Q: What does r2SCAN with HSE06 band edges give for N on the O site in pyrochlore bismuth platinate (48f lattice site located at 0.42, 0.12, 0.12)?
A: The number of unpaired electrons in the 0 charge state is 1 and the number of unpaired electrons in the -1 charge state is 0.00.

Task: estimate the r2SCAN+rVV10 result for the (001) surface plane of Ag1 Cd1 Cu1 Ge1 Se4 (I-4) (terminated by half a layer of AgCu, with 2 Se beneath, from the bulk band edges).
Answer: ionization potential (IP) 4.9 eV